lone copper adatom on a pseudomorphic W monolayer film on Mo(110) by DFT (PBEsol) (remark: not checked against measurements; the added element's arrangement is assumed) → surface migration energy by the hopping mechanism, easiest direction 0.336 eV
single Co adatom on Cu(100) with 0.25 ML Mn substituted into the top layer by DFT (PBEsol) (remark: not checked against measurements; a lower route may have been missed; the added element's arrangement is assumed) → surface migration energy by the hopping mechanism, easiest direction 0.840 eV, surface exchange barrier 0.869 eV
single Cu adatom on Ru(0001) with 0.25 ML Ir substituted into the top layer by r2SCAN+rVV10 (remark: not checked against measurements; the added element's arrangement is assumed) → surface migration energy by the hopping mechanism, easiest direction 0.165 eV
single Cu adatom on W(110) with 0.25 ML Bi substituted into the top layer by r2SCAN+rVV10 (remark: not checked against measurements; the adatom is metastable, as it's lower once it enters or rearranges the surface; the added element's arrangement is assumed) → surface migration energy by the hopping mechanism, easiest direction 0.862 eV